* tungsten molybdenum telluride WMoTe4, 2D slab: HSE03 calculated minimum vertical band gap 1.384 eV